* InPb3 (Fm-3m): PET-OMat-S (machine-learned potential) C11 34.30 GPa, C12 36.78 GPa, C44 15.89 GPa
* NbWAl10 (P312), +0.75% biaxial strain in the (0001) plane: PBE (0001) out-of-plane strain -0.391 %
* AuHgPb8 (C222): MACE-MPA-0 (machine-learned potential) volume per atom 31.2 Å3/atom
* cubic perovskite CdCsF3 (Pm-3m): PBEsol (remark: without LO-TO splitting) highest phonon wavenumber at q = 0 (without LO–TO splitting) 381 cm^-1